Ga$_{2}$Se$_{5}$ (C2/c, monoclinic)
functional: a calculation of effective masses (r2SCAN on HSE06+D3's structure, without spin-orbit coupling)
m*$_{DOS}$,e: 1.02 m₀
hole DOS mass: 1.89 m₀
⟨m$_{h}$*⟩: 1.03 m₀
minimum energy separation to the next conduction band for states near the CBM: 0.00 eV
electron effective mass in the lightest direction: 0.35 m₀
electron effective mass in the heaviest direction: 3.23 m₀

Zn$_{4}$(P$_{2}$S$_{6}$)$_{3}$ (C2/m, monoclinic)
functional: phonons at Γ and the response to a field (r2SCAN+rVV10)
ε$_{s}$ (AMSET input): 6.5
effective phonon energy for polar optical scattering: 37 meV

Ba$_{2}$CaGe$_{2}$N$_{2}$ (P2$_{1}$/m, monoclinic), (101) facet
functional: r²SCAN
vacuum work function: 2.1 eV

chalcopyrite CdGeP$_{2}$
functional: r²SCAN
aa component of the lattice thermal conductivity tensor at 300 K (BTE with r2SCAN force constants): 13.97 W m-1 K-1
κ$_{ph}$(300 K) parallel to b from the Peierls–Boltzmann equation at the r²SCAN level: 13.97 W m-1 K-1
κ$_{ph}$ ∥ c (300 K, BTE, r2SCAN): 13.97 W m-1 K-1
r2SCAN BTE mean free path Λ$_{50}$ at 50% thermal conductivity accumulation at 300 K: 339.4 nm
average LTC at 300 K excluding isotope scattering, from r2SCAN Boltzmann transport calculations: 14.46 W m-1 K-1
Γ$_{4ph}$/Γ$_{total}$ of heat-carrying phonons at 300 K (r2SCAN, BTE): 12.0 %
experiment: thermal conductivity 0.11 W/(cm K) (polycrystal, 298.2 K, n-type, stoichiometric)